| compound | system | functional | remark | Fermi level above the amorphous InGaZnO4 VBM at which charge states +1 and 0 have equal formation energy [eV] |
|---|---|---|---|---|
| substitutional carbon (C_O) with additional hydrogen near the a-SiO2/a-InGaZnO4 heterointerface | 1.7 Å into the amorphous InGaZnO4 from interface 1 | HSE | one site in one model; one charge is only metastable; the passivant doesn't stay bonded at the defect; includes a wider rearrangement of the stack; its depth differs with its charge; this method missed its lab check | 2.69 |